[GFN1-xTB (tight binding)] zinc blende indium nitride, +2% (111) biaxial strain: energy relative to the unstrained structure = 5.372 meV atom⁻¹, average in-plane stress (σxx + σyy)/2 (tensile > 0) = 2.542 GPa
[MACE-MPA-0 (machine-learned potential)] monoclinic MnFe₂Pd₃Ni₆ (Pm), ε = +1.5% along [001], all other strain components zero: energy relative to the unstrained structure = 2.408 meV atom⁻¹, uniaxial stress (tension positive) = 4.023 GPa
[MACE-MPA-0 (machine-learned potential)] Cu2Sc3GaO8 (R-3m), +3% biaxial strain in the (11-20) plane: energy relative to the unstrained structure = 15.54 meV atom⁻¹, average in-plane stress (σxx + σyy)/2 (tensile > 0) = 6.794 GPa
[GGA-PBEsol] orthorhombic Zn₇SSe₆ (Imm2), under uniaxial strain of +1.2% in the [100] direction: energy relative to the unstrained structure = 0.687 meV atom⁻¹, uniaxial stress (tension positive) = 0.943 GPa
[Stillinger-Weber (force field)] 6H-ZnS (P63mc), -1.5% biaxial strain in the (0001) plane: energy relative to the unstrained structure = 3.394 meV atom⁻¹, average in-plane stress (σxx + σyy)/2 (tensile > 0) = -2.042 GPa
[GGA-PBEsol] trigonal WSiGe (P3₂12), ε = +1.5% along [0001], all other strain components zero: energy relative to the unstrained structure = 3.757 meV atom⁻¹, uniaxial stress (tension positive) = 5.567 GPa
[GGA-PBEsol] Sb2SeTe2 (C2/m), +1% biaxial strain in the (001) plane: energy relative to the unstrained structure = 0.953 meV atom⁻¹, average in-plane stress (σxx + σyy)/2 (tensile > 0) = 0.530 GPa
[DFT-LDA] orthorhombic Mg₂Zn₃O₅ (Imm2), under biaxial strain of -2.25% in the (001) plane, other dimensions fixed: energy relative to the unstrained structure = 11.82 meV atom⁻¹, average in-plane stress (σxx + σyy)/2 (tensile > 0) = -7.646 GPa
[GGA-PBEsol] dhcp gold, ε = +1.5% along [0001], all other strain components zero (remark: doubtful): energy relative to the unstrained structure = 2.210 meV atom⁻¹
[GGA-PBEsol] trigonal MgZn₃O₄ (P3m1), ε = +2% along [0001], all other strain components zero: energy relative to the unstrained structure = 2.679 meV atom⁻¹, uniaxial stress (tension positive) = 3.937 GPa
[GGA-PBE] trigonal Zn₂SeTe (P3m1), +2% (101̄0) biaxial strain: energy relative to the unstrained structure = 5.543 meV atom⁻¹, average in-plane stress (σxx + σyy)/2 (tensile > 0) = 1.760 GPa
[CHGNet 0.3.0 (machine-learned potential)] CsRbBi2F8 (P2/m), -0.5% biaxial strain in the (010) plane: energy relative to the unstrained structure = 0.172 meV atom⁻¹, average in-plane stress (σxx + σyy)/2 (tensile > 0) = -0.286 GPa